Simulation summary

Formula	Symmetry	Case	Functional	Remark	Result
O-doped Σ3 (111)[1-10] coherent twin grain boundary of fcc Ir	-	occupying Ir lattice sites, 1.3 solutes per nm²	PBEsol + Landauer transport	the same calculation in r2SCAN missed its lab check on pure metals' clean boundaries; may not be converged	solute-induced increase in specific grain boundary resistance 0.117 fΩ m²; resistance–area product (RA) 0.214 fΩ m²; average reflection probability R 29.1 %; G/A (Landauer) 1.359 ×10¹⁵ S/m²
rutile TiO2	P42/mnm	W on Ti's site, charge 0, spin 1, about Cs symmetry, nucleus: O with 2 Ti at 1.96 to 2.02 Å and 1 W at 1.98 Å, 3.47 Å from the atom with the most spin, mean of 2 alike	HSE06	-	oxygen-17 hyperfine interaction tensor eigenvalue closest to zero 4.20 MHz; intermediate-magnitude principal value of the ¹⁷O hyperfine tensor 4.29 MHz; oxygen-17 hyperfine interaction tensor eigenvalue farthest from zero -5.70 MHz; core contribution to the ¹⁷O Fermi contact term 1.33 MHz
amorphous Ga-Zn oxide (Ga:Zn = 2:1)	-	Ga atom (bonded to 4 O; 3.14 Å from the defect) at an O vacancy holding two H (charge +2; as one H on metal and a hydroxyl; the missing O was bonded to 2 Ga and 1 Zn; nearest metals Zn at 1.7 Å, Ga at 1.8 Å, Ga at 3.1 Å, Ga at 3.3 Å and Ga at 3.3 Å)	HSE06 on r2SCAN geometries	such values missed their lab check; a learned potential made the glass; includes a lasting rearrangement of the glass	⁷¹Ga quadrupole coupling constant (C_Q) 14.9 MHz
an extra Ar atom in amorphous WN	-	mean over cells, without zero-point energy	PBEsol on rescaled r2SCAN geometries	not checked against measurements; leaves out a cell with no converged saddle; for H in metallic glasses such barriers are mostly above the measured ones; a learned potential made the glass	E_a,perm per atom (Ar gas reference) 8.98 eV
a CuInP2S6-type monolayer of CuSbP2Se6	-	relaxed from a polar start, dipole pointing up	LDA	the same calculation in r2SCAN+rVV10 missed its lab check; another form is lower than the polar one	mobile-cation height above the midplane 1.214 angstrom
the reaction CH3CHCHC* → CH2CHCHC* + H* on Si-terminated HfSi(210) (axes b < c < a)	-	-	harmonic transition-state theory on rev-vdW-DF2	this method missed its lab check on barriers	log10 of the forward rate constant in s⁻¹ at 200 °C 4.4; log10 of the forward rate constant in s⁻¹ at 300 °C 5.8; log10 of the forward rate constant in s⁻¹ at 400 °C 6.8; log10 of the reverse rate coefficient in s⁻¹ per surface site at 300 °C, for unit coverages of the reacting species 7.9
GaN(10-10), clean	-	band of the O-H stretch of weakly hydrogen-bonded OH bonded to Ga (one mode per cell) at the reacting site after the step H2O(g) → OH* + H* (at two bonded surface atoms (bare Ga and bare N)), in-plane cell area of 1.3 nm²	r2SCAN+rVV10	not checked against measurements; the product may have lower forms	infrared band strength per cell for out-of-plane polarisation 1.1 km/mol
cobalt	No. 194	self-supporting film (orientation (0001), thickness 1.19 nm), slab of 6 atomic layers, ordered H adlayer (9.6 atoms/nm²) on the top surface, 300 K, transport along [1-100]	RPBE on rescaled PBEsol geometries	not checked against measurements	Sharvin conductance per unit width with E_F shifted by -0.2 eV 14.9 G₀/nm; Sharvin conductance per unit width with E_F shifted by -0.1 eV 15.3 G₀/nm; Sharvin conductance per unit width with E_F shifted by +0.1 eV 16.7 G₀/nm; Sharvin conductance per unit width with E_F shifted by +0.2 eV 17.9 G₀/nm
Y2O3(111) (bixbyite, Ia-3, fluorinated surface, 3.1 F/nm²)	-	ligand transfer F* + Si(CH3)4 → CH3* + SiF(CH3)3, which hands CH3 to a top Y atom (originally bonded to 3 O and 3 F), surface area of 1.94 nm² per cell	ωB97M-V//r2SCAN+rVV10	not checked against measurements; the reagent may bind far more strongly at the surface's O	E_ads before reaction (negative = bound) -0.50 eV
cubic (zinc-blende) ZnS(110) with H2S adsorbed two-thirds molecularly and one-third dissociatively as SH and H, at one molecule per surface Zn site	-	gain peak (mostly the symmetric C-H stretch of CH3 bonded to Si) in the infrared difference spectrum (after less before, reacting groups only, field normal to the surface, 20 cm-1 line width) of the step S-H* + SiMe3(NMe2) → S-SiMe3* + HNMe2, in-plane cell area of 1.2 nm²	r2SCAN+rVV10	the product may have lower forms	harmonic frequency 3012 1/cm
pristine β-Si3N4(0001)	-	F atom (in F3W; bonded to W; one of 2 alike) of the adsorbed product of the step WF5* → WF4* + F* (earlier: WF6 dissociates at its bond to F), adsorption density 0.67 nm⁻²	r2SCAN ΔSCF on r2SCAN+rVV10 geometries	its lab check passed, but had no case like this; the surface is metastable, as it has a lower form; the product may have lower forms; less sure, as electrons probably drifted into a level that the hole pulls down	F 1s core-level binding energy (CLBE, from the surface's pre-adsorption vacuum level, aligned to one measured peak) 689.75 eV
beta-gallium oxide	-	complex formed by an O self-interstitial and H in an interstitial position, M_tot = 1 μ_B at q = +2, M_tot = 0 μ_B at q = +1	HISS	the pair isn't bound at some charges; the host also self-traps holes; such values missed their lab check	vertical photoionization energy for hole emission from charge state +2 3.29 eV
rhombohedral barium titanate	-	Co in an interstitial position	r2SCAN with HSE06 band edges	a lower state may be missing; such peaks were too low in GaN	photoluminescence peak energy for radiative recombination of a conduction-band electron with the defect in charge state +3 1.37 eV
freestanding (0001)-oriented α-Al2O3 (corundum structure, R-3c) film 7 cation layers thick	-	p(2×2), bare surfaces, 1 Sc_Al per 78 Å² cell in the top cation layer, hkl on a = 4.8, b = 4.8, c = 13.0 Å	one-shot HSE06 on r2SCAN+rVV10 orbitals and geometries	the same calculation in r2SCAN+rVV10 missed its lab check	segregation energy relative to the film centre, negative if favourable -0.493 eV per Sc
gaseous BH2Me	-	name: methylborane	binary-encounter-Bethe (BEB) theory on G0W0 levels//ωB97X-D3(BJ)	not checked against measurements	total electron impact ionisation cross-section at 200 eV 4.43 Å²; total electron impact ionisation cross-section at 500 eV 2.54 Å²; total electron impact ionisation cross-section at 1000 eV 1.53 Å²
hydroxylated wurtzite ZnO(0001) surface with 5.6 OH per nm² in bridge sites	-	surface Zn atom (bonded to 4 O; 1.2 Å below the adsorbate-free surface's top heavy atom; one of 4 alike) beside reacted SiH2Cl2 (split into ClH2Si (on O) and Cl (on Zn)), adsorption density 0.92 nm⁻²	r2SCAN+rVV10	the slab has an unscreened polarization field; other products may be lower	shortest Zn–O bond 1.96 angstrom; longest Zn-O bond distance 2.01 angstrom
gaseous LaH(OiPr)2	-	name: hydridodiisopropoxolanthanum	ωB97M-V//ωB97X-D3(BJ)	-	La 6s component of the MO hosting the attached electron after geometry relaxation of the anion 40 %; La 5d component of the MO hosting the attached electron after geometry relaxation of the anion 22 %; fraction of the relaxed anion's excess-electron orbital outside the occupied free-atom shells 34 %; root-mean-square radius of the excess electron's orbital at the optimized anion geometry 3.1 angstrom
a-In–Ga–Zn–O with cation ratio In:Ga:Zn = 2:1:3	-	O atom (bonded to 1 In, 1 Ga and 2 Zn; 3.16 Å from the defect) at an O vacancy with two H 3.6 and 3.9 Å away (charge +2; as one H on metal and a hydroxyl; the missing O was bonded to 1 In and 3 Zn; the metals nearest to the vacant site are Zn at 1.7 Å, Zn at 2.2 Å, Zn at 2.2 Å, In at 2.5 Å and Zn at 3.0 Å)	LAK on r2SCAN geometries	such values missed their lab check; a learned potential made the glass	¹⁷O quadrupole coupling C_Q (eQV_zz/h) 1.95 MHz
a-In-Ga-O (cation ratio In:Ga = 1:1)	-	In atom (bonded to 5 O; 3.23 Å from the defect) at an O vacancy (charge 0; the missing O was bonded to 3 In and 1 Ga; nearest metals Ga at 1.6 Å, In at 2.1 Å, In at 2.3 Å, In at 2.6 Å and In at 3.2 Å)	HSE06 on r2SCAN geometries	such values missed their lab check, which had only other elements; a learned potential made the glass	C_Q(¹¹⁵In) 199 MHz
3C-gallium phosphide	-	substitutional Zr impurity at the Ga site, charge +1, atom: Ga with 4 P at 2.35 to 2.38 Å, 3.9 Å from the defect	r2SCAN ΔSCF	such values missed their lab check, which had only other elements; one k-point can split like atoms by about 0.3 eV	E_B(Ga 2p) − E_B(Ga 2p, perfect crystal) 0.33 eV; Ga 2p initial-state CLS vs. defect-free bulk 0.35 eV; screening contribution to the Ga 2p binding-energy shift with respect to the pristine crystal -0.02 eV
reaction Co(CH2CHCH2)(CO)3(g) + 2 SiH3N(CH3)2(g) → CoSi2(s) + 5/2 C2H2(g) + 2 HCN(g) + 3 CO(g) + 8 H2(g)	-	-	rev-vdW-DF2	this method missed its lab check, putting depositions too far uphill	reaction energy (electronic) 11.85 eV; reaction free energy at 200 °C with each gas at 1 bar 2.33 eV; reaction free energy at 300 °C with each gas at 1 bar 0.69 eV; reaction free energy at 400 °C with each gas at 1 bar -0.96 eV
gaseous AlH(NiPr2)	-	name: (diisopropylamido)hydridoaluminium	G0W0@ωB97X-D3(BJ)//ωB97X-D3(BJ)	not checked against measurements	negative of the energy of occupied level 13 relative to vacuum, counted from the highest, degenerate levels grouped 14.2 eV; negative of the energy of occupied level 14 relative to vacuum, counted from the highest, degenerate levels grouped 14.7 eV; negative of the energy of occupied level 15 relative to vacuum, counted from the highest, degenerate levels grouped 14.9 eV; negative of the energy of occupied level 16 relative to vacuum, counted from the highest, degenerate levels grouped 15.6 eV; negative of the energy of occupied level 17 relative to vacuum, counted from the highest, degenerate levels grouped 16.5 eV; negative of the energy of occupied level 18 relative to vacuum, counted from the highest, degenerate levels grouped 18.2 eV
hexagonal cadmium selenide	-	substitutional Pd impurity at the Cd site	r2SCAN+rVV10 with HSE06 band edges	such peaks were too low in GaN	photoluminescence peak energy for radiative recombination of a conduction-band electron with the defect in charge state +1 0.89 eV
added Pd atom in a-W4N	-	inserted into the largest voids, then relaxed, average over sites	PBEsol on r2SCAN geometries	the same calculation in r2SCAN missed its lab check; a learned potential made the glass; some hops end in hardly any well; an estimate, as the glass settled further at some sites; single hops understate the barrier to diffusion	solution energy at the transition state of the lowest-barrier hop (bulk Pd reference) 2.63 eV
amorphous In-Zn oxide (In:Zn = 1:3)	-	Zn atom (neighbours O at 1.94, 1.98 and 2.00 Å; H at 1.64 Å; nearest metal Zn at 2.74 Å; 1.64 Å from the defect) at an O vacancy holding one H (charge -1; as H on metal; the missing O was bonded to 2 In and 2 Zn; nearest metals Zn at 1.9 Å, In at 1.9 Å, Zn at 2.1 Å, In at 2.4 Å and Zn at 2.7 Å)	LAK ΔSCF on r2SCAN geometries	not checked against measurements; a learned potential made the glass; it may ionize in a larger cell; metals trap two of the electrons, and in HSE06 such forms are almost never as stable as charge +1; without the cell's charged background, about 0.2 eV higher per unit of positive charge	core-electron binding energy shift ΔCEBE of Zn 2p from the Zn mean in the defect-free film -0.26 eV
α-quartz SiO2	P3221	Ag on Si's site, net spin 1 μB at charge 0 and 0 μB at charge -1	HSE06 + one-dimensional multiphonon theory	a lower electronic state was found; from an extrapolated curve; near or past the s-wave limit, so it only shows fast capture; depends on where the coupling is taken; such values missed their lab check badly, and real capture can be far faster	hole trapping cross-section at 300 K, direct multiphonon mechanism, trap charge -1 before capture 2.9e-14 cm²; hole trapping cross-section at 150 K, direct multiphonon mechanism, trap charge -1 before capture 3.7e-14 cm²; hole trapping cross-section at 450 K, direct multiphonon mechanism, trap charge -1 before capture 3.3e-14 cm²; C_p (300 K, direct multiphonon capture, defect charge q = -1 before capture) 1.6e-07 cm³/s; E_a(σ_p) near 300 K, q = -1 before capture 0.00 eV
vacant Si site near the interface of SiO2 on 4H-SiC(1-100)	-	on the 4H-SiC side, 3.8 Å from interface 2, site with 4 C nearest neighbors	HSE06	one site in one model; this method missed its lab check	C-13 isotropic hyperfine constant (A_iso) on the maximum-spin atom, charge state -2 69.7 MHz
wurtzite AlN with Zn on 16.7% of the cation sites and Hf on 16.7% of the cation sites	-	(0001) film at +3% biaxial strain, one quasi-random Al32Zn8Hf8N48 cell, uniform polarization reversal through the layered hexagonal structure	HSE06 on r2SCAN+rVV10 geometries	not checked against measurements	ΔE_sw (switching barrier) 155.2 meV per formula unit
Zr adatom on Ag(111)	-	-	GGA-PBEsol	the same calculation in r2SCAN+rVV10 missed its lab check on metal adatoms	atomic adsorption energy with respect to the isolated atom (negative means binding) -3.670 eV
a 6-atom Nb cluster on bare monoclinic HfO2(-111)	-	lowest form found, unreacted with the surface	HSE06+D3(BJ)//r2SCAN+rVV10	the same calculation in r2SCAN+rVV10 missed its lab check	cluster binding energy per atom with respect to atoms in vacuum (> 0 if bound) 4.93 eV; energy required to break up into separate 4- and 2-atom clusters on the surface 2.77 eV
diamond (carbon)	-	substitutional Mg impurity, neutral defect with 2 unpaired electrons	HSE06 (partly with r2SCAN force constants) + T-matrix and Boltzmann transport	the same calculation in r2SCAN missed its lab check; leaves out scattering by the defect's spin or reorientation; rough, as its spin state depends on the k-points; rough, as a distortion around the defect is nearly unstable	defect concentration giving Δκ_L/κ_L,0 = −10% at 300 K 4.4e+17 per cm³; defect concentration giving Δκ_L/κ_L,0 = −50% at 300 K 7.5e+18 per cm³
polar orthorhombic (Pca21) HfO2 with Ba on 6.25% of the cation sites and Nb on 12.5% of the cation sites	-	stress-free, Hf26Nb4Ba2O64 SQS supercell, one configuration	LDA	not checked against measurements	a-axis lattice constant 5.216 angstrom; lattice parameter b 5.018 angstrom; unit-cell dimension along the c axis 5.021 angstrom